DFT results

Calculations on the gas-phase ligand exchange Ru(EtCp)(dmpd) + Al(CH3)3 → Ru(dmpd)(CH3) + Al(EtCp)(CH3)2 (dmpd: 2,4-dimethylpentadienyl) with transition-state theory with Eckart tunneling on ωB97M-V//ωB97X-D3(BJ) (remark: not checked against measurements; in ωB97M-V at 300 °C it's limited by the products' separation, so only an upper bound) yield a common logarithm of the limiting high-pressure reaction probability per collision at 100 °C of -33.2, a common logarithm of the limiting high-pressure reaction probability per collision at 200 °C of -25.8, a common logarithm of the limiting high-pressure reaction probability per collision at 300 °C of -21.1 and a common logarithm of the limiting high-pressure reaction probability per collision at 400 °C of -17.7.
Calculations on As_Si-F_O in quartz (silica) in P3₂21 (+1 charge state, S = 1/2, symmetry close to C1) with r²SCAN on HSE06 geometries (remark: this charge is never the stable one) yield a net unpaired spin on all arsenic atoms combined of 0.39 electrons, a net unpaired spin on all fluorine atoms combined of 0.00 electrons, a net unpaired spin on all oxygen atoms combined of 0.61 electrons and a net unpaired spin on all silicon atoms combined of 0.01 electrons.
Calculations on gaseous OF (name: oxygen monofluoride) with binary-encounter-Bethe (BEB) theory on Hartree-Fock orbitals with an ωB97M-V threshold (remark: not checked against measurements) yield a peak position of the electron-impact ionization cross section of 122 eV.
Calculations on In and Gd co-doped wurtzite AlN (16.7% and 16.7% of cation sites, respectively) (zero stress, one Al₃₂In₈Gd₈N₄₈ special quasirandom structure (SQS)) with DFT (LDA) (remark: the same calculation in r2SCAN+rVV10 missed its lab check) yield an ordinary component of the high-frequency dielectric tensor, E ⊥ c of 5.63 and an optical dielectric constant along the c-axis of 5.78.
With DFT-r2SCAN, we obtain for the N₂ interstitial in amorphous Ga-Zn oxide with a cation ratio of Ga:Zn = 1:1 (site: beside a void, form at q = 0: N₂ molecule, metal bonds: none on either N, E_C − E_F = 0 eV, reference: N₂(g)) (remark: a learned potential made the glass; not checked against measurements; without dispersion; one site in one model) an energy required to form the defect in charge state 0 of 0.59 eV.
With scalar-relativistic Hartree-Fock, we obtain for the Cr + Pb system (two neutral atoms in free space) (energies in the center-of-mass system, collision at zero impact parameter, lowest state found) (remark: not checked against measurements) a distance of closest approach at 300 eV of 0.900 Å, a distance of closest approach at 1000 eV of 0.658 Å and a distance of closest approach at 3000 eV of 0.4734 Å.
Calculations on an O atom (bonded to 1 In and 1 Ga; to 2 In and 1 Ga without the defect; 1.73 Å from the defect) at interstitial H (charge -1; as a hydroxyl; nearest metals Zn at 2.5 Å, In at 2.7 Å, In at 2.7 Å, Ga at 2.9 Å and Ga at 3.6 Å) in amorphous InGaZnO4 of low density (4.75 g/cm³) with HSE06 on r²SCAN geometries (remark: such values missed their lab check; a learned potential made the glass; it may ionize in a larger cell; metals trap two of the electrons, and in HSE06 such forms are almost never as stable as charge +1) yield a ¹⁷O NMR quadrupolar coupling parameter C_Q of -6.38 MHz.
With r²SCAN+rVV10, we obtain for 3R-stacked bilayer WSe₂ (AbA BcB) (stacking read from the bottom up, capitals denote anions, electrostatically doped in a symmetric double-gate geometry, carrier temperature 300 K, ions clamped) (remark: not checked against measurements) a layer-resolved hole fraction (layer 1 from the bottom, n_h = 3×10¹³ cm⁻²) of 0.46, a layer-resolved hole fraction (layer 2 from the bottom, n_h = 3×10¹³ cm⁻²) of 0.54, a layer-resolved hole fraction (layer 1 from the bottom, n_h = 1×10¹³ cm⁻²) of 0.46, a layer-resolved hole fraction (layer 2 from the bottom, n_h = 1×10¹³ cm⁻²) of 0.54, a layer-resolved hole fraction (layer 1 from the bottom, n_h = 0.3×10¹³ cm⁻²) of 0.46 and a layer-resolved hole fraction (layer 2 from the bottom, n_h = 0.3×10¹³ cm⁻²) of 0.54.